We ran r2SCAN+rVV10 on the Wulff shape of α-PbO2-type (Pbcn) TiO2 (bare, built from the faces (001), (100), (110)) (remark: not checked against measurements) and found that its area share of the (110) faces is 66 %, its area share of the (001) faces is 31 % and its area share of the (100) faces is 3 %.